Computed values

Zn15PbSn8Si8P32 (space group P-4, #81) | r2SCANh | heat of formation -0.30 eV atom⁻¹
K2Si2H7 (space group R3, #146) | a fit to the RPA's screening (on r2SCAN's bands) | screening parameter μ 1.13 Å⁻¹